Calculations on BaCaSn (Pnma, orthorhombic) with PET-OMat-S (machine-learned potential) yield a formation enthalpy of -0.68 eV per atom.

Calculations on a (11-20) thin film of La2PdCuO6 (t ≈ 8 Å, outermost O atoms replaced with Se) with PBEsol yield a vacuum work function of 6.26 eV.